Simulation summary

Q: What does DFT-HSE06 give for the point defect N_O in rhombohedral IGZO in R3m, No. 160 (substitutional site 3a, coordination number 3 with Ga ligands, mean bond length at the site 1.91 Å)?
A: The shortest N–Ga bond length, q = +1 is 1.97 Å, the magnitude of the N displacement from its lattice site for defect charge +1 is 0.03 Å, the shortest N–Ga bond length, q = 0 is 1.93 Å, the magnitude of the N displacement from its lattice site for defect charge 0 is 0.02 Å, the shortest N–Ga bond length, q = -1 is 1.87 Å and the magnitude of the N displacement from its lattice site for defect charge -1 is 0.09 Å.

Task: estimate the DFT-r2SCAN result for a Mg_Si-P_Si pair in α-quartz silicon(IV) oxide in P3221, No. 154 (charge -1, atom: O with 1 P at 1.47 Å and 1 Mg at 1.97 Å, 1.5 Å from the defect).
Answer: QTAIM atomic charge of O in the ground state -1.51 e and change in O Bader charge relative to the perfect crystal 0.11 e

Task: estimate the rev-vdW-DF2 result for an ordered monolayer of the phosphonic acid C4H11O3P (R-PO(OH)2 → RPO3* + H2, R = butyl) on bare (110)-oriented tungsten surface (3.54 molecules/nm², 1 per cell).
Answer: N_gauche in the tails 0 per cell, avg. no. of bonds to substrate 3 per molecule and mean d(O_mol–W_surf) 2.07 Å

Task: estimate the PBE0-D3(BJ)//ωB97X-D3(BJ) result for the vapor-phase conversion of Ga(C2H5)3 and BH3 into GaH(C2H5)2 and BH2CH2CH3 by exchange of ligands (remark: not checked against measurements).
Answer: ΔH of reaction at 298 K -33.4 kJ mol⁻¹

Task: estimate the DFT-r2SCAN result for Al on Si's site next to B on Si's site in 4H-SiC in P63mc (4H polytype, charge -1, Cs symmetry, local vibrational mode: the highest of 3) (remark: may lie within the host's longitudinal optical band).
Answer: change in harmonic wavenumber when the defect's boron-11 atom is replaced by boron-10 20.0 cm-1

Task: estimate the RPBE//r2SCAN+rVV10 result for the removal of one surface atom as HfF4(g) on amorphous HfO2 surface with a starting OH density of 6.7 nm⁻², of which 6.7 nm⁻² has been replaced by fluorine (surface unit cell of 1.20 nm²) (remark: not checked against measurements; a rebuilt layer, which a real surface needn't reach; an upper bound; one patch of a glass that a learned potential made).
Answer: minimum removal energy over the sites sampled, any ligands coming from the surface 3.96 eV

Q: What does r2SCAN+rVV10 give for a free-standing (110) slab of tetragonal (P42/nmc) ZrO2 with 6 cation layers (top and bottom surfaces each with 1 O swapped for as many NH per 26 Å², Miller indices of the 3.6 × 3.6 × 5.2 Å cell) (remark: the same calculation in HSE06 missed its lab check; it may have no barrier to the lower form; sensitive to the arrangement of H; only metastable; the k-mesh can miss a band edge)?
A: The E_vac − E_VBM(bulk) averaged over both surfaces is 7.13 eV.

Task: estimate the r2SCAN+rVV10 result for oxygen-deficient Mg-doped rutile TiO2 (1 Ti-site Mg and 1 O vacancy in 8 f.u.) (lowest-energy arrangement considered, -2% biaxial epitaxial strain, (110) film, space group Cm, No. 8) (remark: not checked against measurements; for one orientation of the dopants).
Answer: average length of the bonds to magnesium 1.957 Å, length of the shortest bond to any magnesium atom 1.928 Å, ECoN(Mg) 4.9, greatest distance of any Mg atom from its ideal site 0.12 Å, average length of the bonds to titanium 1.911 Å and length of the shortest bond to any titanium atom 1.730 Å

Task: estimate the r2SCAN+rVV10 result for the removal of one surface atom as AlCl3(g) on AlN(10-10), with one OH on each top Al and one H on each top N, after adsorbing 6.5 HCl per nm² (surface unit cell of 0.93 nm²) (remark: not checked against measurements; a rebuilt layer, which a real surface needn't reach; an upper bound; the starting surface has a lower form).
Answer: minimum removal energy over the sites sampled, any ligands coming from the surface 5.33 eV

Task: estimate the RPBE//r2SCAN+rVV10 result for the etch step (*Si)(*SiH)2SiH + CF3(g) → (*Si)(*SiH)2Si• + CHF3(g) (CF3• taking H) on H-terminated Si(110) (one H per surface Si atom) (1.25 nm² supercell) (remark: r2SCAN+rVV10 missed its lab check on barriers; semilocal DFT tends to lower or remove radicals' barriers).
Answer: activation energy from the adsorbed state -0.01 eV, saddle-point energy relative to the separated-reactant asymptote 0.10 eV, backward activation energy Ea,b (adsorbed products as reference) 1.24 eV and max(E_later − E_earlier) over all pairs of states on the reaction pathway, desorption included 0.10 eV

Task: estimate the r2SCAN with HSE06 band edges result for interstitial Cu in bixbyite In2O3 in Ia-3 (remark: a lower state may be missing; the carriers may be the host's own; a charge may not be stable).
Answer: highest stable defect charge state 3 e

Task: estimate the DFT-r2SCAN result for amorphous indium zinc oxide (2:1 In:Zn) with one O replaced by N (at an O site with original In–O bond lengths of 2.05, 2.11 and 2.13 Å) (remark: a learned potential made the glass; not checked against measurements, and a related check on crystals missed; one site in one model).
Answer: reaction energy ΔE for V_O (charge 0) + ½N2 → filled site (charge -1) with EF at the conduction band minimum (negative if favourable) 1.11 eV and reaction energy ΔE for V_O (charge +2) + ½N2 → filled site (charge -1) with EF at the conduction band minimum (negative if favourable) 1.55 eV

Q: What does RPBE on rescaled rev-vdW-DF2 geometries give for a single platinum solute atom on a substitutional site 4.1 Å below the (111) surface of copper (remark: the same calculation in rev-vdW-DF2 missed its lab check on pure metals)?
A: The substitution energy E_sub (Pt on the Cu site, elemental solid reference states) is -0.64 eV.

Q: What does DFT-HSE06 give for V_O near the m-HfO2(001)/a-SiO2 interface (d = 4.8 Å from interface 1 into a-SiO2, local coordination 2 × Si) (remark: one site in one model; this method missed its lab check)?
A: The U_eff = E(q+1) + E(q−1) − 2E(q) at q = +1 is -0.67 eV.

Task: estimate the DFT-HSE06 result for ZrO2 (polar orthorhombic, No. 29) doped with In and Nb on 3.12% and 3.12% of the cation sites respectively (unstressed, disorder represented by a single Zr30InNbO64 quasirandom cell) (remark: not checked against measurements).
Answer: a-axis lattice constant 5.271 Å, unit-cell edge b 5.053 Å and cell parameter c 5.082 Å

Q: What does ωB97M-V//ωB97X-D3(BJ) give for the electron-induced heterolytic cleavage ZnCl2(PH3) → ZnCl(PH3)⁺ + Cl⁻ in the gas phase (remark: not checked against measurements)?
A: The Eth (thermochemical, 0 K) is 7.12 eV.